At the r²SCAN level, an O atom (bonded to 4 In at 2.19 to 2.32 Å) in amorphous In-Ga-Zn oxide (In:Ga:Zn = 10:1:1) (defect-free, quenched sample 5) (remark: such values missed their lab check; a learned potential made the glass) shows a quadrupole coupling C_Q of ¹⁷O of 2.81 MHz and a field-gradient asymmetry η of 0.50.

According to optB88-vdW//rev-vdW-DF2, AlH2Cp adsorbed on Al-terminated Ni2Al3(10-11) (remark: the same calculation in rev-vdW-DF2 missed its lab check on binding energies; an adsorbate's ring lies on the surface, and has nearly left its metal) has a harmonic free energy of adsorption at 10 Pa (200 °C) of -0.86 eV, a harmonic free energy of adsorption at 10 Pa (300 °C) of -0.54 eV and a harmonic free energy of adsorption at 10 Pa (400 °C) of -0.22 eV.

At the DFT-LDA level, a coherent, periodic (001) multilayer of perovskite-phase BaTiO3 and BaSnO3 (repeating sequence of 1 then 1 cation planes, unstressed cell) (remark: not checked against measurements) shows an energy relative to 0.5 perovskite BaTiO3 + 0.5 perovskite BaSnO3 of 7.2 meV per formula unit.

According to RPBE on r2SCAN+rVV10 geometries, a zero-bias MIM junction of FE Hf0.5Zr0.5O2(001) (Pca2_1) with Ta(110) on both sides (8-cation-layer monodomain ordered-alloy film, abrupt interfaces, body-centered cubic tantalum strained to match, cubic fluorite as the polarization reference) (remark: the same calculation in r2SCAN+rVV10 missed its lab check; includes any change in the interface's bonding) has a change in the electron barrier on polarization switching (pointing away from the electrode minus toward it) of -0.57 eV.

At the HSE level, interstitial oxygen near the interface between amorphous ZrO2 and the underlying amorphous Al2O3 (a-Al2O3, distance to interface 1 = 1.5 Å, q = +2: bonds to 1 Al + 3 Zr, q = -2: bonds to 3 Al + 1 Zr) (remark: one site in one model; a metastable level; the defect moves or rebonds away from this site; its depth differs with its charge; this method missed its lab check; includes rebonding) shows a mass-weighted displacement ΔQ between the charge states (+2/+1) of 17.2 amu^½ Å.

According to transition-state theory on r2SCAN+rVV10, the reaction Se-Se + H2 → Se-H + H-Se of one molecule with one Se-Se bond in a-GeSe2 (at one 2.41 Å bond picked for a low transition state, with the attacked Se bonded to 1 Ge and 1 Se, and the leaving Se to 1 Se and 1 Ge at an angle of 96° to the bond) (remark: not checked against measurements; a learned potential made the glass; no tunnelling or back reaction) has a log10 of the prefactor in s⁻¹ (including the zero-point term, 25 °C) of 11.6, a log10 of the rate constant in s⁻¹ (once the molecule is beside the bond, 400 °C) of 2.1, a log10 of the rate per bond in s⁻¹ (in equilibrium with the gas at 1 bar, 400 °C) of -3.5, a log10 of the prefactor in s⁻¹ (including the zero-point term, 400 °C) of 11.2, a log10 of the rate constant in s⁻¹ (once the molecule is beside the bond, 900 °C) of 5.8 and a log10 of the rate per bond in s⁻¹ (in equilibrium with the gas at 1 bar, 900 °C) of 1.0.

According to HSE, interstitial Ag in B-Nb2O5 (C2/c) (remark: a lower state may be missing; less sure for a partly filled d or f shell; an unsure finite-size correction; a charge may not be stable; the host's gap is unsure; this method missed its lab check) has a transition level above valence band (+5/+4) of 0.54 eV and a transition level below conduction band (+5/+4) of 3.54 eV.

At the r2SCAN+rVV10//rev-vdW-DF2 level, SiI3OC(CH3)(CHC(CH3)(O))(ads) → acac(ads) + SiI3(ads) on CoSi2(110) (Co/Si-terminated) (acac: acetylacetonate) (remark: the same calculation in rev-vdW-DF2 missed its lab check; a lower path, on which other bonds change too, may exist) shows an energy of the transition state relative to the gas-phase reactant of -1.77 eV.